DFT results

wurtzite GaN (P6₃mc), Ag in an interstitial position, charge +2, spin 1/2, about Cs symmetry, nucleus: Ga with 4 N at 1.90 to 2.01 Å and 1 Ag at 2.57 Å, 2.01 Å from the atom with the most spin, mean of 2 alike | PBEsol on HSE06 geometries (remark: the isotropic part lacks core polarization) | A_iso(⁶⁹Ga) -52.6 MHz | b(⁶⁹Ga) (axial hf term, A∥ = a + 2b) -1.76 MHz